Relaxed structures from a DFT study of these cases:
- tricarbonyl(1,3-cyclohexadiene)ruthenium adsorbed on a full inhibitor layer of acetic acid (bound by AcOH → C2H3O2* + ½ H2; 6.7 per nm²) on bare Cu(111)
- the reaction [C2H3O2]* + Ru(chd)(CO)3 → [C2H3O2]Ru(chd)(CO)2* + CO (Ru(chd)(CO)3 = tricarbonyl(1,3-cyclohexadiene)ruthenium) at a full inhibitor layer of acetic acid (bound by AcOH → C2H3O2* + ½ H2; 6.7 per nm²) on bare Cu(111)
- tricarbonyl(1,3-cyclohexadiene)ruthenium adsorbed on a full inhibitor layer of acetic acid (bound by AcOH → C2H3O2* + ½ H2; 6.7 per nm²), less one molecule per cell, on bare Cu(111)
- the reaction Ru(chd)(CO)3 → Ru(chd)(CO)2* + CO* (Ru(chd)(CO)3 = tricarbonyl(1,3-cyclohexadiene)ruthenium) at a full inhibitor layer of acetic acid (bound by AcOH → C2H3O2* + ½ H2; 6.7 per nm²), less one molecule per cell, on bare Cu(111)
- the reaction [C2H3O2]* + Ru(chd)(CO)3 → [C2H3O2]Ru(chd)(CO)2* + CO (Ru(chd)(CO)3 = tricarbonyl(1,3-cyclohexadiene)ruthenium) at a full inhibitor layer of acetic acid (bound by AcOH → C2H3O2* + ½ H2; 6.7 per nm²), less one molecule per cell, on bare Cu(111)

They can include metastable forms and reference structures, such as a clean host or a free molecule. Learned potentials proposed many of the starting structures, and made any amorphous part.

A slab (C29Cu108H38O23Ru), relaxed in r2SCAN+rVV10 with the first 54 atoms held:
199
Lattice="13.0813 0 0 -6.5407 11.3288 0 0 0 32.5" pbc="T T F"
Cu 2.907 0 6
Cu 7.267 0 6
Cu 11.628 0 6
Cu 0.727 1.259 6
Cu 5.087 1.259 6
Cu 9.448 1.259 6
Cu -1.454 2.518 6
Cu 2.907 2.518 6
Cu 7.267 2.518 6
Cu 0.727 3.776 6
Cu 5.087 3.776 6
Cu 9.448 3.776 6
Cu -1.454 5.035 6
Cu 2.907 5.035 6
Cu 7.267 5.035 6
Cu -3.634 6.294 6
Cu 0.727 6.294 6
Cu 5.087 6.294 6
Cu -1.454 7.553 6
Cu 2.907 7.553 6
Cu 7.267 7.553 6
Cu -3.634 8.811 6
Cu 0.727 8.811 6
Cu 5.087 8.811 6
Cu -5.814 10.07 6
Cu -1.453 10.07 6
Cu 2.907 10.07 6
Cu 1.454 0 8.056
Cu 5.814 0 8.056
Cu 10.174 0 8.056
Cu -0.727 1.259 8.056
Cu 3.634 1.259 8.056
Cu 7.994 1.259 8.056
Cu 1.454 2.518 8.056
Cu 5.814 2.518 8.056
Cu 10.174 2.518 8.056
Cu -0.727 3.776 8.056
Cu 3.634 3.776 8.056
Cu 7.994 3.776 8.056
Cu -2.907 5.035 8.056
Cu 1.454 5.035 8.056
Cu 5.814 5.035 8.056
Cu -0.727 6.294 8.056
Cu 3.634 6.294 8.056
Cu 7.994 6.294 8.056
Cu -2.907 7.553 8.056
Cu 1.454 7.553 8.056
Cu 5.814 7.553 8.056
Cu -5.087 8.811 8.056
Cu -0.727 8.811 8.056
Cu 3.634 8.811 8.056
Cu -2.907 10.07 8.056
Cu 1.454 10.07 8.056
Cu 5.814 10.07 8.056
Cu 2.158 1.227 10.102
Cu 6.531 1.248 10.062
Cu 10.893 1.238 10.147
Cu 4.36 2.493 10.119
Cu 8.727 2.485 10.082
Cu 2.141 3.76 10.099
Cu 6.512 3.765 10.075
Cu 10.892 3.751 10.139
Cu -0.031 5.012 10.131
Cu 4.333 4.993 10.109
Cu 8.714 5.013 10.069
Cu -2.203 6.273 10.092
Cu 2.169 6.266 10.138
Cu 6.533 6.298 10.069
Cu 0.009 7.532 10.064
Cu 4.339 7.555 10.113
Cu 8.713 7.561 10.083
Cu -2.189 8.801 10.11
Cu 2.198 8.791 10.089
Cu 6.533 8.812 10.137
Cu -0.003 10.054 10.07
Cu -2.188 11.302 10.113
Cu 2.19 11.312 10.125
Cu -0.003 2.495 10.167
Cu -4.379 10.052 10.161
Cu 4.363 10.064 10.165
Cu 6.538 11.316 10.188
Cu 7.245 2.53 12.037
Cu 0.749 8.813 12.04
Cu 7.252 0.01 12.063
Cu 5.085 1.253 12.137
Cu 2.911 2.507 12.055
Cu 9.373 3.768 12.114
Cu 7.209 5.014 12.051
Cu 0.699 6.287 12.136
Cu 5.08 6.26 12.052
Cu 9.399 6.271 12.07
Cu -1.433 7.525 12.059
Cu 7.257 7.514 12.113
Cu -1.415 9.991 12.136
Cu -3.593 11.305 12.136
Cu 0.777 1.256 12.233
Cu 9.395 1.253 12.194
Cu 11.607 2.518 12.162
Cu 0.694 3.804 12.193
Cu 5.1 3.763 12.212
Cu -1.564 5.02 12.175
Cu 2.918 4.985 12.151
Cu 2.893 7.49 12.173
Cu -3.586 8.78 12.171
Cu 5.085 8.753 12.177
Cu 2.882 10.04 12.164
Cu 7.28 10.026 12.242
Cu 5.067 11.322 12.212
O 6.273 0.653 13.737
O 8.179 6.76 13.797
O -0.34 7.077 13.782
O 8.643 3.713 13.947
O 3.167 0.247 14.05
O 2.272 9.793 14.018
O 11.574 0.231 14.149
O 8.95 1.499 14.124
O 11.602 2.472 14.09
O 5.386 3.336 14.093
O 0.72 4.278 14.118
O 2.92 4.653 14.078
O -1.867 5.482 14.13
O 2.599 7.575 14.119
O -3.382 8.362 14.128
O 5.243 8.65 14.116
O -1.006 9.912 14.108
O 1.252 1.405 14.163
H 5.652 5.877 14.197
O 7.191 9.757 14.205
C -0.617 11.022 14.524
C 8.73 2.634 14.62
C -1.075 6.352 14.553
C -4.154 7.482 14.56
C 2.273 0.878 14.684
C 11.621 1.368 14.697
C 1.826 4.482 14.687
C 2.403 8.699 14.651
C 6.181 9.224 14.74
C 5.337 3.986 15.187
C 5.521 5.472 15.205
H 4.658 5.954 15.663
H 6.408 5.709 15.795
C -0.958 6.643 16.014
C 8.847 7.189 16.022
C -0.489 11.307 15.981
C 8.539 2.756 16.1
C 2.268 8.77 16.143
C 2.507 1.04 16.157
H 5.682 0.987 16.178
C 11.706 1.404 16.196
C 1.872 4.542 16.186
H 9.172 6.16 16.186
H -1.31 7.664 16.175
C 6.05 9.259 16.238
H 0.578 11.299 16.221
H 3.388 1.677 16.281
H 7.498 3.011 16.308
O 5.177 3.37 16.277
H 0.093 6.615 16.297
H 7.811 7.245 16.351
H 1.203 8.752 16.387
H -0.454 0.907 16.5
H 9.157 3.57 16.482
H 2.058 5.576 16.482
H 2.676 9.712 16.507
H 5.238 9.947 16.475
H 2.734 0.065 16.593
H 10.873 0.845 16.624
H 8.782 1.826 16.607
H -1.383 2.429 16.559
H 2.719 3.961 16.554
H 0.939 4.194 16.623
H -1.531 5.942 16.614
H -3.626 7.877 16.602
H 2.758 7.93 16.627
H 5.757 8.278 16.617
H -1.008 10.561 16.58
H 1.656 1.498 16.655
H 6.966 9.601 16.714
H 4.262 1.391 18.336
H 6.743 1.461 18.278
C 4.405 5.646 18.312
Ru 5.388 4.065 18.389
C 7.063 4.886 18.418
O 3.826 6.649 18.383
O 8.102 5.35 18.639
C 4.816 2.018 19.026
C 6.239 2.078 19.015
C 4.154 2.975 19.821
H 3.073 3.051 19.849
H 8.005 2.619 20.099
C 6.987 2.289 20.318
C 5.061 3.892 20.487
H 7.08 1.329 20.842
H 4.598 4.734 20.995
C 6.265 3.315 21.206
H 6.939 4.131 21.475
H 5.941 2.855 22.148
O -1.674 5.539 22.781
C -0.954 5.135 23.545

A slab (C28Cu108H38O22Ru), relaxed in r2SCAN+rVV10 with the first 54 atoms held:
197
Lattice="13.0813 0 0 -6.5407 11.3288 0 0 0 32.5" pbc="T T F"
Cu 2.907 0 6
Cu 7.267 0 6
Cu 11.628 0 6
Cu 0.727 1.259 6
Cu 5.087 1.259 6
Cu 9.448 1.259 6
Cu -1.454 2.518 6
Cu 2.907 2.518 6
Cu 7.267 2.518 6
Cu 0.727 3.776 6
Cu 5.087 3.776 6
Cu 9.448 3.776 6
Cu -1.454 5.035 6
Cu 2.907 5.035 6
Cu 7.267 5.035 6
Cu -3.634 6.294 6
Cu 0.727 6.294 6
Cu 5.087 6.294 6
Cu -1.454 7.553 6
Cu 2.907 7.553 6
Cu 7.267 7.553 6
Cu -3.634 8.811 6
Cu 0.727 8.811 6
Cu 5.087 8.811 6
Cu -5.814 10.07 6
Cu -1.453 10.07 6
Cu 2.907 10.07 6
Cu 1.454 0 8.056
Cu 5.814 0 8.056
Cu 10.174 0 8.056
Cu -0.727 1.259 8.056
Cu 3.634 1.259 8.056
Cu 7.994 1.259 8.056
Cu 1.454 2.518 8.056
Cu 5.814 2.518 8.056
Cu 10.174 2.518 8.056
Cu -0.727 3.776 8.056
Cu 3.634 3.776 8.056
Cu 7.994 3.776 8.056
Cu -2.907 5.035 8.056
Cu 1.454 5.035 8.056
Cu 5.814 5.035 8.056
Cu -0.727 6.294 8.056
Cu 3.634 6.294 8.056
Cu 7.994 6.294 8.056
Cu -2.907 7.553 8.056
Cu 1.454 7.553 8.056
Cu 5.814 7.553 8.056
Cu -5.087 8.811 8.056
Cu -0.727 8.811 8.056
Cu 3.634 8.811 8.056
Cu -2.907 10.07 8.056
Cu 1.454 10.07 8.056
Cu 5.814 10.07 8.056
Cu 2.158 1.227 10.102
Cu 6.531 1.247 10.062
Cu 10.893 1.238 10.147
Cu 4.36 2.493 10.119
Cu 8.728 2.486 10.082
Cu 2.142 3.761 10.099
Cu 6.513 3.765 10.075
Cu 10.892 3.752 10.14
Cu -0.031 5.012 10.131
Cu 4.334 4.993 10.109
Cu 8.713 5.013 10.069
Cu -2.203 6.273 10.092
Cu 2.17 6.267 10.138
Cu 6.533 6.298 10.069
Cu 0.009 7.531 10.063
Cu 4.339 7.556 10.113
Cu 8.713 7.561 10.083
Cu -2.189 8.801 10.109
Cu 2.198 8.792 10.089
Cu 6.533 8.812 10.137
Cu -0.003 10.054 10.069
Cu -2.187 11.302 10.113
Cu 2.191 11.313 10.125
Cu -0.003 2.495 10.168
Cu -4.378 10.052 10.161
Cu 4.363 10.064 10.165
Cu 6.538 11.317 10.187
Cu 7.245 2.53 12.036
Cu 0.748 8.813 12.038
Cu 7.253 0.009 12.063
Cu 5.086 1.253 12.137
Cu 2.911 2.509 12.055
Cu 9.373 3.77 12.115
Cu 7.209 5.014 12.051
Cu 0.7 6.288 12.137
Cu 5.08 6.261 12.051
Cu 9.399 6.272 12.069
Cu -1.433 7.525 12.058
Cu 7.257 7.515 12.113
Cu -1.415 9.992 12.136
Cu -3.593 11.306 12.135
Cu 0.778 1.257 12.233
Cu 9.396 1.256 12.194
Cu 11.608 2.52 12.163
Cu 0.696 3.805 12.194
Cu 5.1 3.762 12.212
Cu -1.564 5.021 12.177
Cu 2.919 4.988 12.151
Cu 2.894 7.494 12.175
Cu -3.586 8.781 12.171
Cu 5.086 8.754 12.177
Cu 2.882 10.042 12.165
Cu 7.281 10.027 12.241
Cu 5.068 11.323 12.212
O 6.274 0.652 13.737
O 8.176 6.761 13.797
O -0.339 7.078 13.78
O 3.168 0.249 14.049
O 8.656 3.724 13.953
O 2.286 9.805 14.023
O 11.574 0.233 14.149
O 8.948 1.507 14.121
O 11.605 2.474 14.091
O 5.382 3.334 14.093
O 0.725 4.279 14.119
O 2.923 4.665 14.08
O -1.865 5.484 14.131
O 2.595 7.584 14.12
O -3.383 8.362 14.129
O 5.246 8.65 14.116
O -1.005 9.911 14.108
O 1.253 1.406 14.163
H 5.601 5.879 14.184
O 7.193 9.76 14.204
C -0.616 11.021 14.524
C 8.732 2.64 14.621
C -1.074 6.355 14.553
C -4.155 7.481 14.56
C 2.274 0.88 14.683
C 11.62 1.37 14.697
C 1.829 4.489 14.688
C 2.406 8.709 14.653
C 6.184 9.226 14.74
C 5.33 3.988 15.185
C 5.523 5.473 15.197
H 6.446 5.7 15.732
H 4.693 5.961 15.705
C -0.957 6.648 16.013
C 8.85 7.182 16.021
C -0.489 11.307 15.981
C 8.533 2.756 16.1
C 2.266 8.777 16.145
C 2.507 1.042 16.156
H 5.673 0.983 16.178
C 11.701 1.405 16.197
C 1.875 4.55 16.187
H 9.174 6.152 16.179
H -1.304 7.672 16.172
C 6.054 9.259 16.237
H 0.578 11.307 16.22
H 3.386 1.683 16.28
H 7.489 3.003 16.304
O 5.165 3.376 16.276
H 0.093 6.614 16.297
H 7.815 7.237 16.354
H 1.2 8.745 16.386
H -0.453 0.92 16.502
H 9.144 3.57 16.49
H 2.066 5.585 16.482
H 2.661 9.723 16.514
H 5.241 9.945 16.476
H 2.738 0.069 16.592
H 10.875 0.834 16.621
H 8.776 1.824 16.604
H -1.403 2.428 16.562
H 2.719 3.967 16.556
H 0.94 4.207 16.624
H -1.535 5.951 16.612
H -3.62 7.866 16.603
H 2.764 7.941 16.63
H 5.764 8.278 16.616
H -1.002 10.557 16.579
H 1.655 1.498 16.654
H 6.97 9.603 16.713
H 4.251 1.409 18.349
H 6.733 1.463 18.26
C 4.412 5.659 18.313
Ru 5.394 4.077 18.384
C 7.066 4.898 18.402
O 3.841 6.666 18.383
O 8.105 5.366 18.622
C 4.819 2.033 19.031
C 6.242 2.085 19.002
C 4.172 2.994 19.835
H 3.093 3.077 19.876
H 8.025 2.613 20.062
C 7.007 2.292 20.295
C 5.092 3.906 20.487
H 7.099 1.333 20.82
H 4.639 4.75 21
C 6.305 3.327 21.189
H 6.989 4.139 21.443
H 5.996 2.874 22.139

A slab (C27Cu108H35O21Ru), relaxed in r2SCAN+rVV10 with the first 54 atoms held:
192
Lattice="13.0813 0 0 -6.5407 11.3288 0 0 0 30" pbc="T T F"
Cu 2.907 0 6
Cu 7.267 0 6
Cu 11.628 0 6
Cu 0.727 1.259 6
Cu 5.087 1.259 6
Cu 9.448 1.259 6
Cu -1.454 2.518 6
Cu 2.907 2.518 6
Cu 7.267 2.518 6
Cu 0.727 3.776 6
Cu 5.087 3.776 6
Cu 9.448 3.776 6
Cu -1.454 5.035 6
Cu 2.907 5.035 6
Cu 7.267 5.035 6
Cu -3.634 6.294 6
Cu 0.727 6.294 6
Cu 5.087 6.294 6
Cu -1.454 7.553 6
Cu 2.907 7.553 6
Cu 7.267 7.553 6
Cu -3.634 8.811 6
Cu 0.727 8.811 6
Cu 5.087 8.811 6
Cu -5.814 10.07 6
Cu -1.453 10.07 6
Cu 2.907 10.07 6
Cu 1.454 0 8.056
Cu 5.814 0 8.056
Cu 10.174 0 8.056
Cu -0.727 1.259 8.056
Cu 3.634 1.259 8.056
Cu 7.994 1.259 8.056
Cu 1.454 2.518 8.056
Cu 5.814 2.518 8.056
Cu 10.174 2.518 8.056
Cu -0.727 3.776 8.056
Cu 3.634 3.776 8.056
Cu 7.994 3.776 8.056
Cu -2.907 5.035 8.056
Cu 1.454 5.035 8.056
Cu 5.814 5.035 8.056
Cu -0.727 6.294 8.056
Cu 3.634 6.294 8.056
Cu 7.994 6.294 8.056
Cu -2.907 7.553 8.056
Cu 1.454 7.553 8.056
Cu 5.814 7.553 8.056
Cu -5.087 8.811 8.056
Cu -0.727 8.811 8.056
Cu 3.634 8.811 8.056
Cu -2.907 10.07 8.056
Cu 1.454 10.07 8.056
Cu 5.814 10.07 8.056
Cu 6.505 1.236 10.058
Cu 10.902 1.217 10.127
Cu 0.011 2.502 10.134
Cu 8.742 2.496 10.078
Cu 2.154 3.743 10.097
Cu 6.527 3.758 10.057
Cu 10.885 3.773 10.125
Cu -0.025 5.013 10.135
Cu 4.361 5.015 10.088
Cu 8.705 5.002 10.119
Cu -2.197 6.278 10.116
Cu 2.146 6.289 10.111
Cu 6.531 6.277 10.107
Cu -0.004 7.548 10.083
Cu 4.341 7.512 10.103
Cu -4.356 7.552 10.092
Cu -2.189 8.81 10.136
Cu 2.189 8.784 10.077
Cu 6.561 8.793 10.095
Cu -0.023 10.052 10.076
Cu 4.353 10.063 10.091
Cu -2.208 11.318 10.143
Cu 2.18 11.315 10.085
Cu 2.17 1.254 10.156
Cu 4.339 2.497 10.155
Cu -4.373 10.06 10.165
Cu 6.541 11.313 10.157
Cu 7.26 0.019 12.039
Cu 7.265 2.471 11.991
Cu 2.902 5.037 12.028
Cu 5.077 8.766 12.021
Cu 9.446 1.224 12.146
Cu 11.612 2.488 12.085
Cu 5.098 3.773 12.126
Cu 7.241 4.951 12.108
Cu 0.718 6.298 12.142
Cu 9.414 6.259 12.1
Cu -1.426 7.538 12.101
Cu 7.26 7.508 12.114
Cu 0.746 8.83 12.059
Cu 2.915 10.032 12.089
Cu 2.888 0.007 12.176
Cu 0.684 1.259 12.203
Cu 5.116 1.263 12.181
Cu 2.913 2.557 12.208
Cu 9.425 3.72 12.192
Cu 0.695 3.786 12.19
Cu -1.526 4.99 12.194
Cu 5.063 6.3 12.171
Cu 2.912 7.504 12.191
Cu -3.584 8.792 12.181
Cu 7.243 10.003 12.2
Cu -1.417 10.065 12.165
Cu 5.057 11.285 12.215
O 8.217 6.727 13.821
O 1.735 9.635 13.752
O 6.173 4.216 13.858
O -0.291 7.057 13.85
O 2.748 0.1 14.113
O 5.502 1.119 14.112
O 9.01 1.277 14.059
O 3.043 3.207 14.117
O 9.095 3.523 14.137
O 1.041 4.225 14.107
O 6.813 9.559 14.114
O -1.141 10.202 14.1
O 4.858 10.664 14.122
O 0.782 1.182 14.166
O -1.657 5.315 14.186
O 5.175 6.192 14.177
O 2.745 7.696 14.217
O -3.5 8.467 14.161
C 8.838 2.393 14.635
C 5.723 5.154 14.608
C -0.963 6.265 14.607
C -4.224 7.544 14.584
C 2.158 8.74 14.572
C 1.767 0.613 14.712
C 2.125 3.887 14.66
C 5.734 9.933 14.661
C -1.112 11.319 14.682
H 7.127 2.37 15.82
H 5.156 8.357 15.927
C 8.207 2.345 15.992
H 2.703 5.429 15.968
C 1.888 9.013 16.019
C 5.461 9.403 16.044
C 2.357 4.393 16.057
C 5.888 4.968 16.086
C -0.904 6.557 16.076
C 8.718 7.313 16.055
C 1.789 0.545 16.212
H -1.236 7.586 16.236
H 0.806 8.985 16.163
C -1.131 11.308 16.187
H 6.954 4.98 16.318
H 9.068 6.306 16.286
H 7.662 7.359 16.321
H 2.222 10.024 16.257
H -1.427 3.463 16.414
H 5.505 3.987 16.37
H 0.133 6.489 16.408
H 8.451 1.413 16.497
H 4.661 9.955 16.529
H -1.73 10.47 16.542
H -4.45 10.874 16.527
H 0.818 0.808 16.621
H 5.02 0.92 16.571
H 2.539 1.249 16.581
H 8.495 3.201 16.597
H 3.12 3.81 16.568
H 1.425 4.388 16.62
H 5.378 5.752 16.64
H -1.528 5.87 16.643
H -3.799 8.046 16.627
H 6.367 9.429 16.649
H -0.111 11.186 16.556
H 10.971 1.043 16.679
H 2.372 8.282 16.663
C -1.13 2.89 17.288
C 11.569 1.537 17.438
C -0.435 3.441 18.417
H -0.272 4.515 18.405
H 1.559 2.663 18.466
C 11.924 0.935 18.693
O 9.193 5.385 18.745
H 0.935 0.479 18.859
C 9.735 4.378 18.855
H 4.956 11.284 18.891
C 0.655 2.628 19.087
Ru 10.649 2.714 19.062
O 8.078 1.068 19.244
C 9.027 1.71 19.173
C 0.21 1.174 19.299
H 0.919 3.093 20.038
H 0.171 0.936 20.364
C 11.037 2.831 20.925
O 11.343 2.883 22.028

A slab (C27Cu108H35O21Ru), relaxed in r2SCAN+rVV10 with the first 54 atoms held:
192
Lattice="13.0813 0 0 -6.5407 11.3288 0 0 0 30" pbc="T T F"
Cu 2.907 0 6
Cu 7.267 0 6
Cu 11.628 0 6
Cu 0.727 1.259 6
Cu 5.087 1.259 6
Cu 9.448 1.259 6
Cu -1.454 2.518 6
Cu 2.907 2.518 6
Cu 7.267 2.518 6
Cu 0.727 3.776 6
Cu 5.087 3.776 6
Cu 9.448 3.776 6
Cu -1.454 5.035 6
Cu 2.907 5.035 6
Cu 7.267 5.035 6
Cu -3.634 6.294 6
Cu 0.727 6.294 6
Cu 5.087 6.294 6
Cu -1.454 7.553 6
Cu 2.907 7.553 6
Cu 7.267 7.553 6
Cu -3.634 8.811 6
Cu 0.727 8.811 6
Cu 5.087 8.811 6
Cu -5.814 10.07 6
Cu -1.453 10.07 6
Cu 2.907 10.07 6
Cu 1.454 0 8.056
Cu 5.814 0 8.056
Cu 10.174 0 8.056
Cu -0.727 1.259 8.056
Cu 3.634 1.259 8.056
Cu 7.994 1.259 8.056
Cu 1.454 2.518 8.056
Cu 5.814 2.518 8.056
Cu 10.174 2.518 8.056
Cu -0.727 3.776 8.056
Cu 3.634 3.776 8.056
Cu 7.994 3.776 8.056
Cu -2.907 5.035 8.056
Cu 1.454 5.035 8.056
Cu 5.814 5.035 8.056
Cu -0.727 6.294 8.056
Cu 3.634 6.294 8.056
Cu 7.994 6.294 8.056
Cu -2.907 7.553 8.056
Cu 1.454 7.553 8.056
Cu 5.814 7.553 8.056
Cu -5.087 8.811 8.056
Cu -0.727 8.811 8.056
Cu 3.634 8.811 8.056
Cu -2.907 10.07 8.056
Cu 1.454 10.07 8.056
Cu 5.814 10.07 8.056
Cu 6.506 1.237 10.066
Cu 10.904 1.222 10.117
Cu 0.016 2.505 10.13
Cu 8.734 2.509 10.071
Cu 2.157 3.746 10.097
Cu 6.534 3.744 10.072
Cu 10.887 3.777 10.123
Cu -0.022 5.014 10.135
Cu 4.366 5.013 10.089
Cu 8.706 5.007 10.12
Cu -2.196 6.28 10.116
Cu 2.149 6.29 10.112
Cu 6.531 6.275 10.106
Cu -0.003 7.547 10.082
Cu 4.344 7.511 10.106
Cu -4.357 7.553 10.091
Cu -2.192 8.81 10.134
Cu 2.19 8.782 10.077
Cu 6.56 8.794 10.096
Cu -0.025 10.051 10.075
Cu 4.354 10.064 10.094
Cu -2.211 11.317 10.141
Cu 2.174 11.31 10.075
Cu 2.17 1.255 10.158
Cu 4.338 2.497 10.152
Cu -4.377 10.06 10.167
Cu 6.541 11.315 10.158
Cu 7.276 2.451 12.031
Cu 2.91 5.039 12.028
Cu 5.081 8.767 12.026
Cu 0.709 11.318 12.037
Cu 9.464 1.236 12.089
Cu 11.617 2.497 12.08
Cu 5.105 3.767 12.125
Cu 7.25 4.949 12.105
Cu 0.724 6.303 12.143
Cu 9.417 6.267 12.104
Cu -1.426 7.545 12.097
Cu 7.261 7.507 12.111
Cu 0.749 8.828 12.061
Cu 2.918 10.035 12.09
Cu 2.876 0.005 12.178
Cu 0.683 1.265 12.204
Cu 5.101 1.26 12.176
Cu 2.911 2.56 12.209
Cu 9.446 3.74 12.193
Cu 0.698 3.791 12.189
Cu -1.513 5.003 12.193
Cu 5.068 6.295 12.177
Cu 2.919 7.508 12.193
Cu -3.591 8.795 12.182
Cu 7.227 10.009 12.203
Cu -1.424 10.063 12.163
Cu 5.047 11.302 12.217
O 8.441 1.456 13.802
O 8.219 6.732 13.829
O 1.78 9.665 13.773
O 6.234 4.219 13.854
O -0.274 7.078 13.851
O 2.72 0.077 14.116
O 5.398 1.133 14.118
O 3.049 3.229 14.115
O 1.043 4.242 14.103
O 6.74 9.574 14.111
O -1.13 10.213 14.093
O 0.778 1.203 14.169
O 9.202 3.528 14.189
O -1.648 5.342 14.181
O 5.183 6.166 14.186
O 2.751 7.7 14.219
O -3.52 8.489 14.167
O 4.836 10.767 14.155
C 8.666 2.463 14.565
C 5.759 5.141 14.61
C -0.964 6.298 14.603
C -4.243 7.566 14.59
C 2.166 8.743 14.58
C 5.382 0.002 14.68
C 1.751 0.612 14.715
C 2.135 3.922 14.651
C 5.687 9.994 14.676
H 2.757 5.495 15.896
H 5.089 8.426 15.946
H 7.115 2.272 15.958
C 8.206 2.301 15.977
C 2.387 4.472 16.028
C 1.853 8.979 16.026
C 5.926 4.943 16.087
C -0.947 6.615 16.069
C 8.671 7.358 16.062
H 0.766 8.984 16.13
C 5.417 9.464 16.06
C 1.771 0.556 16.216
H -1.277 7.647 16.201
C -1.179 11.305 16.186
H 6.991 4.937 16.319
H 9.026 6.359 16.319
H 7.609 7.397 16.304
H 2.21 9.968 16.316
H 8.551 1.343 16.365
H -1.397 3.556 16.394
H 5.527 3.966 16.361
H 0.079 6.545 16.434
H -1.743 10.44 16.531
H 0.761 0.636 16.61
H 4.93 0.896 16.578
H 2.353 1.405 16.584
H 8.555 3.114 16.608
H 3.141 3.891 16.556
H 1.459 4.511 16.596
H 5.426 5.729 16.648
H -1.593 5.94 16.627
H -3.866 8.107 16.633
H 4.636 10.032 16.559
H -4.286 10.968 16.552
H -0.155 11.219 16.556
H 11.1 1.114 16.663
H 2.29 8.212 16.662
H 6.331 9.468 16.654
C -1.081 3 17.272
C 11.673 1.633 17.425
C -0.42 3.582 18.405
H -0.298 4.661 18.39
H 1.602 2.883 18.476
C 12.038 1.048 18.684
O 9.124 5.382 18.717
C 9.711 4.402 18.829
H 11.651 0.052 18.879
H 1.063 0.679 18.873
Ru 10.691 2.774 19.036
C 9.109 1.703 19.12
C 0.695 2.815 19.089
O 8.185 1.025 19.161
C 0.306 1.345 19.304
H 0.932 3.294 20.041
H 0.267 1.109 20.369
C 11.055 2.903 20.903
O 11.35 2.961 22.009
